formula  system  functional  remark  isotropic ⁷³Ge hyperfine constant [MHz]  ⁷³Ge axial hyperfine parameter b (defined by A∥ = a + 2b) [MHz]
Ge  phosphorus-vacancy complex, at the measured lattice, charge 0, spin 1/2, about Cs symmetry, nucleus: Ge with 4 Ge at 2.44 to 2.49 Å, 5.86 Å from the atom with the most spin, mean of 2 alike  PBEsol on HSE06 geometries  probably depends on the cell's size; sensitive to the k-mesh; rough, as it's sensitive to the k-mesh; the isotropic part lacks core polarization  -7.49  -1.93